First-principles data

MnNaSe2 in R-3m, No. 166 by r2SCAN meta-GGA => energy relative to competing phases -6 meV per atom, electronic DOS g(EF) 0.40 per eV per atom
ScP3O9 in Cc, No. 9, (111) surface plane by r2SCAN meta-GGA (remark: may be polar) => E_surf 0.98 J/m^2
MgSi2C2 in P-6m2, No. 187 by HSE06 with spin-orbit coupling where it matters, averaged at 300 K, over all directions => direction-averaged hole mass from HSE06 0.39 mₑ
Lu2Cu6ScIn3O12 in P-31m by r2SCANh => formation enthalpy -1.99 eV/atom